Calculated properties

indium(III) phosphide in F-43m, #216, iron on an indium site at an antiphase domain boundary lying on (110), after sliding sideways from the ideal structure, charge 0 | HSE06 on r2SCAN geometries (remark: not checked against measurements; the reference site may not be converged; the guest's magnetic state differs between sites) | E_seg at the site nearest the fault plane, negative for binding: -0.112 eV | segregation energy E_seg on the site near the fault with the lowest r2SCAN energy, which this method does not place lowest, negative when bound: -0.019 eV
rutile germanium oxide, point defect Ru_Ge, net spin 3 μB at charge +1 and 2 μB at charge 0 | HISS (remark: such values missed their lab check) | classical (Franck-Condon) emission energy for radiative electron capture at charge +1: 3.01 eV | Franck-Condon photoionization energy for electron release from charge 0: 4.58 eV | Eem for hole capture at q = 0 (vertical, if radiative): 0.46 eV | vertical photoionization energy for hole emission from charge state +1: 2.03 eV
amorphous In-Zn oxide (In:Zn = 1:3), Zn atom (bonded to 4 O; 3.90 Å from the defect) (the lower in coupling of 2 such) at an O vacancy with one H 3.5 Å away (charge -1; as H on metal; the missing O was bonded to 1 In and 3 Zn; the metals nearest to the vacant site are Zn at 1.5 Å, Zn at 2.0 Å, Zn at 2.1 Å, In at 2.1 Å and In at 3.5 Å) | LAK on r2SCAN geometries (remark: such values missed their lab check; a learned potential made the glass; it may ionize in a larger cell; metals trap two of the electrons, and in HSE06 such forms are almost never as stable as charge +1; the sign means little, as η is near 1) | C_Q(⁶⁷Zn): -19.3 MHz
hydroxylated anatase TiO₂(001) with 4.7 terminal OH/nm², reaction OH* + AcOH → OAc* + H2O (surface group's replacement), 1.28 nm² cell | r2SCAN+rVV10 (remark: not checked against measurements; a higher saddle may lie on the way; the saddle covers only a later part of the step; the saddle covers only part of the step) | ΔE‡_rev (adsorbed products): 0.10 eV
amorphous In-Ga-Zn-O (In:Ga:Zn = 5:1:6), In atom (bonded to 5 O and 1 H; to 5 O without the defect; 2.27 Å from the defect) at interstitial H (charge -1; as H on metal; nearest metals Zn at 1.7 Å, Zn at 1.9 Å, In at 2.3 Å, Zn at 2.5 Å and Zn at 3.1 Å) | LAK on r2SCAN geometries (remark: such values missed their lab check, which had only other elements; a learned potential made the glass; usually not the lowest form at this charge; includes a lasting rearrangement of the glass) | ¹¹⁵In C_Q: 269 MHz
α-cristobalite SiO₂(101) with a single-silanol density of 4.9 nm⁻², band of the rock of CH3 bonded to N (mixed with the antisymmetric N-C stretch of CH3 bonded to N; the 3rd highest in wavenumber of 3 such; 6 modes per cell) at the reacting site after the step O-H* + HfCp(NMe2)3 → O-Hf(NMe2)3* + CpH, 1.6 nm² cell | PBEsol (remark: not checked against measurements; the product may have lower forms) | out-of-plane IR intensity per cell: 90 km/mol
MgZn7Se8 in F-43m, Pd on Mg's site, an ordered alloy | r2SCAN with HSE06 band edges (remark: such peaks were too low in GaN) | emission peak energy for radiative hole capture in charge state -1: 1.34 eV
aqueous reaction H15FSi10 (SMILES F[Si]12[SiH2][SiH]3[SiH2][SiH]([SiH2][SiH]([SiH2]3)[SiH2]1)[SiH2]2) + S(O)2(OH)(OOH) → H15FOSi10 (SMILES F[Si]12O[SiH2][SiH]3[SiH2][SiH]([SiH2][SiH]([SiH2]3)[SiH2]1)[SiH2]2) + H2SO4, undissociated molecules at 1 mol/L in pure water, no explicit solvent | r2SCAN-D4/SMD//B3LYP-D4 (remark: checked against only a few measurements) | free-energy change ΔG from reactants to products at 25 °C: -503.4 kJ mol⁻¹
reaction Ni(dmap)2* → Ni(dmap)* + dmap* on Ni/Si-terminated NiSi(111) precovered with 2.6 H per nm², 1.54 nm² cell, dmap: 1-dimethylamino-2-propoxide | harmonic transition-state theory on RPBE//rev-vdW-DF2 (remark: may be too fast, as any rise to the separated fragments isn't counted) | log10 of the forward rate constant in s⁻¹ at 200 °C: 11.6 | log10 of the forward rate constant in s⁻¹ at 300 °C: 11.8 | log10 of the forward rate constant in s⁻¹ at 400 °C: 12.0 | log10(reaction probability per collision from the gas) at 300 °C, site blocking by the layer ignored: 0.0
a-SiO₂/a-InGaZnO₄ stack, Ga atom (bonded to 4 O at 1.81 to 2.05 Å and 1 Cl at 2.39 Å; bonded to the added Cl; 2.4 Å into the amorphous InGaZnO4 from the interface) at an O vacancy with added Cl (charge +1; 3.3 Å into the amorphous InGaZnO4 from the interface) in a stack | HSE06 ΔSCF (remark: atoms' shifts narrowly missed their lab check; one small model of the interface; includes a wider rearrangement of the stack) | Ga 2p CLS vs. mean BE inside defect-free a-InGaZnO₄: 0.79 eV
cubic AlN (110) slab model (rock salt, Fm-3m, 10 cation layers, no substrate), 2×2 cell, with 5 H2O taken up on each face per 46 Å² cell | r2SCAN on r2SCAN+rVV10 geometries (remark: not checked against measurements; some molecules are loosely bound and turn easily; sensitive to the arrangement of H) | size of the vacuum-level shift from one face to the other: 0.00 eV
WO(C2H4)Cl3 adsorbed on W(110) | RPBE//rev-vdW-DF2 (remark: the same calculation in rev-vdW-DF2 missed its lab check; some starts fell apart, so it may be short-lived) | formation energy (reference states: W(s), CH₄(g), HCl(g), H₂O(g), H₂(g)): -1.35 eV
amorphous Ta3N5, reaction Ta-N + NH3 → Ta-NH2 + H-N of one molecule with one Ta-N bond, at one 2.2 Å bond picked for a low transition state and for a low product, with the attacked Ta bonded to 6 N, and the leaving N to 3 Ta at angles of 94° and 172° to the bond | r2SCAN+rVV10 (remark: this method missed its lab check on reaction energies; a learned potential made the glass; other bonds change too; the search is unsure in glasses with a metal; the attacked bond doesn't fully break) | reaction energy ΔE referenced to the isolated molecule and the bare glass, negative if favorable: -0.68 eV
4H-carborundum, Mg_Si-Cᵢ associate, 4H polytype, charge +1, Cs symmetry | HSE06 at r2SCAN's lattice | shortest C–C bond length at the defect: 1.517 Å | interatomic distance d_Mg–C from the defect Mg, averaged over 2 adjacent C atoms: 1.901 Å
amorphous Ga-Zn-O with Ga:Zn = 5:1, O atom (bonded to 2 Ga and 2 Zn; 2.45 Å from the defect) at an O vacancy (charge +2; the missing O was bonded to 4 Ga; nearest metals Ga at 2.0 Å, Ga at 2.1 Å, Ga at 2.3 Å, Ga at 2.4 Å and Ga at 3.6 Å) | LAK on r2SCAN geometries (remark: such values missed their lab check; a learned potential made the glass; the sign means little, as η is near 1) | ¹⁷O NMR quadrupolar coupling parameter C_Q: 3.61 MHz
amorphous In-Zn-O with In:Zn = 2:1, Zn atom (bonded to 5 O; 2.53 Å from the defect) at interstitial H (charge -1; as a hydroxyl; nearest metals Zn at 2.4 Å, Zn at 2.5 Å, In at 2.7 Å, In at 2.8 Å and In at 3.0 Å) | HSE06 on r2SCAN geometries (remark: such values missed their lab check; a learned potential made the glass; metals trap two of the electrons, and in HSE06 such forms are almost never as stable as charge +1; includes a lasting rearrangement of the glass) | C_Q(⁶⁷Zn): 22.8 MHz
BaTiO₃ perovskite with 1 W on Ti sites and 1 barium vacancy per 8 f.u., lowest arrangement found, stress-free, space group R3m, pseudocubic axes a ≤ b ≤ c | r2SCAN+rVV10 (remark: not checked against measurements; the cell is polar, so this may be a frozen ferroelectric's response; includes local shifts around the defects) | ionic polarisation (point-charge model, formal valences): 20.4 μC/cm²
clean iridium (111) surface, ordered monolayer of the carboxylic acid C12H24O3 (R-COOH → RCOO* + ½ H2, R = 11-hydroxyundecyl), 3.93 molecules per nm², 1 per cell | rev-vdW-DF2 | total number of gauche linkages in the tails: 0 per cell | number of adsorbate–surface bonds averaged over the molecules: 2 per molecule | average length of the bonds between the molecule's oxygen and surface iridium: 2.11 Å
SiO₂/Si₀.₇₅Ge₀.₂₅(001) strained to Si, Si dangling bond (backed by two Si and one Ge, a model of the Pb1 centre) with P in place of the Si near the interface, 1.0 Å into the Si0.75Ge0.25 from interface 1 | HSE06 (remark: one site in one model) | net spin magnetic moment in charge state 0: 0.00 Bohr magnetons | closest-neighbor bond length of the P atom, to Si, charge state 0: 2.253 Å | intrinsic atomic orbital (IAO) partial charge of P in charge state 0: -0.29 e
Si(OEt)4 adsorbed on bare GaN(10-10), coverage 0.55 per nm², intact | r2SCAN+rVV10 (remark: partly dissociated, with a bond stretched by over 18%) | shortest interfacial O-Ga bond, adsorbate O to substrate Ga: 1.89 Å | shortest interfacial Si-N bond, adsorbate Si to substrate N: 1.77 Å | largest Si-O bond length change upon adsorption: 0.311 Å | largest C-O bond length change upon adsorption: 0.028 Å | largest C-H bond length change upon adsorption: 0.010 Å
amorphous In2O3, O atom (bonded to 4 In; 3.50 Å from the defect) at an O vacancy with one H 3.8 Å away (charge -1; as H on metal; the missing O was bonded to 3 In; the metals nearest to the vacant site are In at 1.8 Å, In at 1.9 Å, In at 2.2 Å, In at 3.5 Å and In at 3.5 Å) | HSE06 on r2SCAN geometries (remark: such values missed their lab check; a learned potential made the glass; it may ionize in a larger cell; metals trap two of the electrons, and in HSE06 such forms are almost never as stable as charge +1) | ¹⁷O NMR quadrupolar coupling parameter C_Q: -2.02 MHz
amorphous GeS2, reaction S-S + HCl → S-Cl + H-S of one molecule with one S-S bond, at one 2.05 Å bond picked for a low transition state, with the attacked S bonded to 1 S and 1 Ge, and the leaving S to 1 S and 1 Ge at an angle of 100° to the bond | PBE0-D3(BJ) on r2SCAN+rVV10 geometries (remark: not checked against measurements; a learned potential made the glass) | energy of the molecular precursor state relative to the gas-phase molecule plus the empty glass: -0.21 eV
baddeleyite (zirconium oxide), Y_Zr-Fᵢ associate, charge -2, atom: Y with 7 O at 2.21 to 2.43 Å and 1 F at 2.43 Å, part of the defect | r2SCAN ΔSCF (remark: such values missed their lab check, which had only other elements) | Y 3d BE shift referenced to the yttrium-on-zirconium defect with charge -1: 0.17 eV | Y 3d initial-state CLS vs. Y_Zr (q = -1): 0.20 eV | final-state contribution to the Y 3d core-level shift relative to Y on the Zr site in charge state -1: -0.03 eV
indium gallium zinc oxide in P2/m, #10, Mg_Zn-N_O associate, with its cations ordered, on the O site with 2 Ga + 2 Zn neighbours at a mean 1.99 Å, net spin 1 μB at charge +2 and 0 μB at charge +1, in a metastable form at charge +1 | HISS (remark: one charge is never the lowest (negative U); the pair isn't bound at some charges; this method missed its lab check) | (+/2+) thermodynamic transition level above the valence band edge: 2.06 eV | (+/2+) thermodynamic transition level below the conduction band edge: 1.98 eV
a Si dangling bond (backed by three N) near the interface of Si3N4 on the polar faces of Al0.25Ga0.75N, 1.0 Å into the amorphous Si3N4 from interface 2, the N face, (000-1), of Al0.25Ga0.75N against Si3N4, total charge 0, reaction: Si-H + NH3 → Si-NH2 + H2 | r2SCAN + harmonic transition-state theory (remark: one path at one site in one model; only H's modes are counted; no tunnelling; not checked against measurements) | forward H/D kinetic isotope effect at 125 °C: 4.2 | forward H/D kinetic isotope effect at 400 °C: 2.3 | reverse H/D kinetic isotope effect at 125 °C: 1.8 | reverse H/D kinetic isotope effect at 400 °C: 1.7
bare Cu(100) surface, O atom (bonded to 4 Cu of the surface) of reacted N2O (split into N2 (on Cu) and O (on Cu)), coverage 0.99 per nm² | RPBE ΔSCF on r2SCAN+rVV10 geometries (remark: not checked against measurements; other products may be lower) | O 1s binding energy shift relative to O bonded to N in gas-phase N₂O (work function of the adsorbate-free surface added): -7.90 eV
NbC in Fm-3m, dissolved Y, rich limits set by the pure elements or spontaneous vacancies, ignoring other compounds | r2SCAN (remark: this method missed its lab check; this route is in doubt) | activation energy for Nb-vacancy-mediated diffusion at equilibrium under Nb-rich conditions, referenced to the most stable site: 7.95 eV | Q (V_Nb mechanism, equilibrium, C-rich, from the most stable site): 7.88 eV
aqueous-phase scission of the silicon–germanium bond in SiF₃-Ge(GeH₃)₃ (a molecular model for SiGe) by the HF₂⁻ ion, 3 further explicit waters, etchant at 1 mol/L, associative path | ωB97M-V/SMD//B3LYP-D4 (remark: this method missed its lab check) | reactant complex (RC) electronic energy relative to infinitely separated reactants: -41.9 kJ mol⁻¹ | ΔE_elec of the first intermediate (adduct) vs. separated reactants: -80.1 kJ mol⁻¹ | ΔE(TS2) relative to separated reactants, Si-F bond formation with H transfer: -63.3 kJ mol⁻¹ | INT2 (adduct) electronic energy relative to infinitely separated reactants: -94.7 kJ mol⁻¹ | ΔEel of INT3 relative to the separated reactants, bond broken and new group on the center: -82.1 kJ mol⁻¹ | electronic energy of TS4 (H transfer) relative to the separated reactants: -73.1 kJ mol⁻¹
amorphous In-Ga-Zn-O (In:Ga:Zn = 1:1:4), O atom (bonded to 1 In and 3 Zn; 3.51 Å from the defect) at an O vacancy (charge +2; the missing O was bonded to 4 Zn; nearest metals Zn at 1.9 Å, Zn at 2.0 Å, Zn at 2.2 Å, Zn at 2.5 Å and Zn at 3.4 Å) | HSE06 on r2SCAN geometries (remark: such values missed their lab check; a learned potential made the glass; includes a lasting rearrangement of the glass) | ¹⁷O NMR quadrupolar coupling parameter C_Q: 2.30 MHz
hydroxylated rutile SnO₂(110) with 4.7 terminal and 4.7 bridging OH groups per nm², reaction O-H* + SnEt4 → O-SnEt3* + C2H6 (first ligand exchange), 1.29 nm² cell | r2SCAN+rVV10 (remark: not checked against measurements; sensitive to the slab's thickness) | pre-reaction adsorption energy, negative when bound: -0.72 eV | reaction energy at the most stable site found, from separated reactants to separated products: -1.35 eV
niobium metal in Im-3m, #229, F–vacancy complex, F next to 5 Nb | r2SCAN | lowest of the three local vibrational mode energies of F (host atoms fixed): 29 meV | intermediate ħω of the three localized F modes in a rigid host lattice: 29 meV | energy of the highest of the three local vibrational modes of F in a frozen host lattice: 38 meV
otherwise H-terminated Si(001)-(2×1), reaction H2Se(g) → SeH* + H* (dissociative adsorption) at neighbouring atoms of two dimers in one row (bare Si and bare Si), 2.36 nm² cell | ωB97M-V//r2SCAN+rVV10 (remark: not checked against measurements) | pre-reaction adsorption energy, negative when bound: -0.90 eV | reaction energy with the separated reactants as the zero of energy, to the product: -3.32 eV